GeSiS2Se2 in C2, [001] axis strained by +1%, remaining dimensions unchanged
functional: GW (G₀W₀@PBEsol)
theoretical band-gap energy: 2.78 eV

La3RuAl2O9 in Cmmm
functional: HSE06 hybrid DFT
theoretical band-gap energy: 0.00 eV

Nb2Se3S, sheet
functional: revPBE
remark: doubtful
work function φ: 5.58 eV

LaZn2 in Imma, at 4 GPa
functional: r2SCAN meta-GGA
maximum distance from Zn to its first-shell neighbors: 2.661 angstrom
ΔV/V0: -7.575 %

Li2TaNbO6 in R3, under 6 GPa
functional: DFT (PBE)
theoretical band-gap energy: 3.62 eV

ordered Hf0.8Zr0.2N in R-3m, uniaxially strained by +1% along [11-20]
functional: DFT (PBEsol)
V/N: 11.5 Å³/atom

Sn4ZnS5 in I4/mmm
functional: BLYP
V/N: 27.5 Å³/atom

wurtzite ZnO in P63mc, at 20 GPa
functional: GW (G₀W₀@LDA)
theoretical band-gap energy: 2.62 eV
lab value: ZnO (P63mc) at ambient pressure: band gap 3.2 eV (bulk)